Simulation summary

CsNbSe2 (#194) by r2SCAN+rVV10 => K0 64 GPa
CsAuC8 (#47) by r2SCAN+rVV10 => density ρ 4.91 g cm⁻³, E_coh per atom 6.63 eV/atom, DOS at the Fermi level 0.04 per eV per atom
Zr2NbSi2 (100) surface (#127) by DFT (r2SCAN) => work function φ 3.90 eV
KHC2O (P1) by r2SCAN+rVV10 => K0 41 GPa
Ti4Al2ON (10-11) surface (#164) by DFT (r2SCAN) => surface energy per unit area 1.78 J/m^2
Ti5Sn2B8 (#187) by DFT (r2SCAN) => mean surface energy of the equilibrium morphology 1.40 J/m^2, surface area fraction of the dominant form on the equilibrium crystal shape 64 %, degree of flatness of the equilibrium particle shape 3.48, elongation of the equilibrium crystal habit 1, equilibrium crystal shape (ECS) sphericity Ψ 0.71, E_form (5 nm NP) -0.739 eV/atom
Ga2Te3 (C2221), (001) surface by r2SCAN+rVV10 => surface energy per unit area 0.48 J/m^2
SrYGaGeO6 (11-2) surface (#7) by r2SCAN+rVV10 => surface energy per unit area 1.55 J/m^2
HgZr3N2 (#194) by DFT (r2SCAN) => enthalpy of formation -1.38 eV/atom
MnZn15Ge16As24P8 (#1) by DFT (r2SCAN) => density ρ 5.03 g cm⁻³, E_hull (compound itself excluded from the hull) 10 meV atom⁻¹, E_coh per atom 3.10 eV/atom, DOS at the Fermi level 0.00 per eV per atom
Ag12PbMg5Ge6Se24 (#5) by HSEsol => total magnetic moment per atom 0.00 Bohr magnetons per atom
GdAg12Cd5InSn5Te12Se12 (C2) by r2SCAN+rVV10 => enthalpy of formation -0.36 eV/atom
BiZnF7 (#74) by r2SCAN+rVV10 => K0 25 GPa
PbBi2O4 (#12) by r2SCAN+rVV10 => calculated difference between the minimum direct gap and the fundamental band gap of the freestanding monolayer 0.23 eV, IP of the freestanding monolayer 3.88 eV, vacuum level offset ΔE_vac between the two sides of an isolated layer 0.00 eV, calculated bandgap difference ΔEg (isolated layer minus bulk crystal) 0.67 eV, net magnetic moment per unit area of a freestanding monolayer 0 μB per nm²
Sc2Ti12W4B4C17 (#166) by DFT (r2SCAN) => enthalpy of formation -0.67 eV/atom
CuInSi4P4 (110) surface (#1) by DFT (r2SCAN) => surface energy per unit area 1.03 J/m^2